Simulation summary

a single indium adatom on a bare GaAs(110) surface (before reaction with the surface) was studied in r²SCAN+rVV10 (remark: this method missed its lab check), where its E_b = E_slab + E_atom − E_slab+atom equals 2.07 eV.
Within r2SCAN meta-GGA, CuAu(111) surface (P4/mmm, No. 123) (L1_0 phase, relaxed 1×1 slab of 15.6 Å, cleavage at an interlayer spacing of 2.23 Å, both faces terminated by Cu and Au) is found to have an E_vac − E_F of 4.94 eV.
Within optB86b-vdW, a bilayer of boron phosphide on MoSSe (Se-Mo-S from the bottom) in AbA Ac stacking (sites lettered from the bottom, anions in capitals, strained to a common lattice) (remark: not checked against measurements; sensitive to the choice of valence shells) is found to have a stacking energy relative to AbA Ba of 26.57 meV per unit cell and a distance from the top atomic plane of the lower layer to the bottom atomic plane of the upper layer of 3.637 Å.
The reaction Zr* + F* + CH3COOH(g) → Zr(CH3COO)* + HF(g) at a top Zr atom (originally bonded to 6 F; already out on the surface, 6.4 Å from its lattice site) on fluorinated monoclinic ZrO2(-111) surface at a F coverage of 18.0 nm⁻² (1.33 nm² supercell with the surface rebuilt) was studied in RPBE//r²SCAN+rVV10 (remark: not checked against measurements; the surface has many rebuilt forms, and lower ones may exist; the surface is metastable, as it has a lower form), where its ligand uptake energy (negative = exothermic) equals 0.63 eV.
An O atom (bonded to C, and to Si of the surface) of intact adsorbed Cr(CO)6 on clean NiSi(010) slab (Miller indices referred to the Pnma cell with b shortest) (surface concentration Γ = 0.89 nm⁻²) was studied in r²SCAN on r²SCAN+rVV10 geometries (remark: the thin slab distorts; the surface is metastable, as it has a lower form; at best metastable, as a reacted form is lower), where its ground-state partial charge on O from Bader analysis equals -1.40 e, its Q_Bader of O (final state, incl. core-hole charge) equals -0.86 e and its increase in the adsorbate's Bader electron population with the core hole (an overestimate of the charge transfer) equals 0.69.
Within PBEsol ΔSCF on r²SCAN+rVV10 geometries, an N atom (in C4H13HfN2O; bonded to 2 C and Hf, and to Ga of the surface) of the adsorbed product of the step O-Hf(NMe2)3* + H2O → O-Hf(NMe2)2(OH)* + HNMe2 (earlier: Hf(NMe2)4 binds at O-H and loses NMe2 as HNMe2) on amorphous InGaZnO4 surface at a coverage of 6.9 OH per nm² (surface concentration Γ = 0.86 nm⁻²) (remark: its lab check passed, but had no case like this; one small patch, and a learned potential made the glass; the surface is metastable, as it has a lower form; the product may have lower forms) is found to have an E_B(N 1s) (adsorbate-free surface E_vac = 0, calibrated to one experimental line) of 403.72 eV.
Within HSE06 ΔSCF on r²SCAN+rVV10 geometries, an F atom (in C4F4; bonded to C; F-C 1.30 Å) of reacted hexafluorobutadiene (split into C4F4 (on Hf and O) and 2 × F (on Hf)) on clean m-HfO2(001) (surface concentration Γ = 0.95 nm⁻²) (remark: its lab check passed, but had no case like this; the surface is metastable, as it has a lower form; other products may be lower) is found to have an E_B(F 1s) (adsorbate-free surface E_vac = 0, calibrated to one experimental line) of 694.12 eV.
An O atom (bonded to 1 In and 2 Ga; 2.69 Å from the defect) at an O vacancy with one H 3.0 Å away (charge -1; as H on metal; the missing O was bonded to 3 Ga; the metals nearest to the vacant site are Ga at 1.4 Å, Ga at 1.7 Å, Ga at 2.2 Å, Ga at 3.5 Å and Ga at 3.5 Å) in a-InGaO (In:Ga = 1:5) was studied in HSE06 on r²SCAN geometries (remark: such values missed their lab check; a learned potential made the glass; metals trap two of the electrons, and in HSE06 such forms are almost never as stable as charge +1; includes a lasting rearrangement of the glass), where its ¹⁷O C_Q equals 6.22 MHz.
Ru(EtCp)2 adsorbed on bare hexagonal La2O3(0001) (coverage 0.83 per nm², intact) was studied in r²SCAN+rVV10 (remark: not checked against measurements), where its adsorption energy, negative when adsorption is favourable equals -0.96 eV.
Within HSE06//r²SCAN+rVV10, the removal of one surface atom as SiI(g) on Si(110), with one H on each top Si atom, after replacing 0.8 H per nm² by I (1.25 nm² cell) (remark: not checked against measurements; an upper bound) is found to have a removal energy of the most easily removed site found, with surface species providing any ligands of 5.44 eV.
Silicon at the sulfur position (Si_S) in Zn4SeS3 (P-43m, No. 215) (alloy with ordered site occupancies) was studied in G₀W₀@r²SCAN + r²SCAN relaxation energies (remark: a charge may not be stable; the host's gap may be too narrow; not converged with the cell's size; not checked against measurements), where its charge-state transition level (+2/+1) referenced to the VBM equals 0.91 eV.
An O atom (bonded to 1 In and 2 Ga; 3.42 Å from the defect) at an O vacancy (charge 0; the missing O was bonded to 1 In and 2 Ga; nearest metals In at 1.6 Å, Ga at 1.7 Å, Ga at 2.4 Å, Ga at 3.2 Å and Ga at 3.7 Å) in a-InGaO (In:Ga = 1:2) was studied in r2SCAN meta-GGA (remark: not checked against measurements; a learned potential made the glass; with the core hole its sign may differ), where its initial-state oxygen 1s core-electron binding energy minus its mean value in the film without defects equals 0.14 eV and its O 1s BE shift (initial state only, same atom, defective minus pristine) equals -0.12 eV.
ZnO (P63mc) with As on 1.39% of the Zn sites (5.9×10²⁰ cm⁻³) (periodic array of neutral dopants, at the undoped r2SCAN lattice, site symmetry m, no spin-orbit coupling) was studied in LAK on r²SCAN geometries (remark: not checked against measurements; another form is close in energy, and other methods may prefer it), where its theoretical average in-gap impurity band energy relative to the VBM equals 0.38 eV, its theoretical lower edge of the in-gap impurity band relative to the VBM equals 0.29 eV, its theoretical upper edge of the in-gap impurity band relative to the VBM equals 0.40 eV, its proportion of in-gap impurity band states occupied by electrons equals 100 %, its weight of the in-gap impurity states on the As site equals 13 % and its contribution from the neighbours of As to the impurity band in the band gap equals 62 %.
The reaction O-H* + Ta(NMe2)5 → O-Ta(NMe2)4* + HNMe2 (first ligand exchange) on chlorinated α-Al2O3(0001) with 5.1 terminal Cl/nm² and 5.1 bridging OH/nm² (periodic surface cell, 1.37 nm²) was studied in HSE06-D3(BJ)//r²SCAN+rVV10 (remark: not checked against measurements; other bonds change too), where its reaction energy from separated reactants to separated products equals -0.44 eV, its reaction energy ΔE, separated reactants → adsorbed products (before desorption) equals -0.99 eV and its desorption energy of the gas-phase product equals 0.54 eV.
Within B3LYP-D4/C-PCM, the second intermediate in the aqueous cleavage of the Si-Si bond of SiH(NH2)2-SiH3 (a cluster model of silicon-rich nitride) by F⁻ (3 further explicit waters, etchant at 1 mol/L, associative path; at this point: with the bond broken and a new group on the center) is found to have a distance between the central Si and the leaving Si of 5.005 Å, a Si–F bond distance (new bond) of 1.634 Å and a bond angle between the newly attached and departing groups of 131 deg.
An ordered monolayer of the aminosilane C15H36N2Si (O-H* + R-SiMe2(NMe2) → O-SiMe2R* + HNMe2, R = 11-aminoundecyl) on (0001) surface of β-Si3N4 with OH and NH coverages of 6.0 and 6.0 nm⁻² (coverage 2 molecules nm⁻², 1 per surface cell) was studied in rev-vdW-DF2 (remark: not checked against measurements; the uncoated surface has a lower, rebuilt form), where its per-molecule reaction energy ΔE_r (from the uncoated surface and gaseous reactant, ΔE_r < 0 favorable) equals -1.63 eV and its area-normalised energy of reaction between the uncoated substrate and the vapour (negative when exothermic) equals -3.3 eV/nm².